Computed values

Formula & Case & Functional & Remark & A(¹³C) principal value (smallest in magnitude) [MHz] & Principal ¹³C hyperfine coupling constant of intermediate magnitude [MHz] & A(¹³C) principal value (largest in magnitude) [MHz] & Part of the ¹³C hyperfine constant a$_{iso}$ due to core-electron spin polarization [MHz] \\
\hline
diamond (C) & substitutional Y, charge +2, spin 3/2, about C3v symmetry, nucleus: C with 4 C at 1.52 to 1.55 Å, 2.17 Å from the atom with the most spin, mean of 6 alike & hybrid DFT (HSE06) & the ground state is unsure & 9.82 & 10.0 & 15.9 & -1.65 \\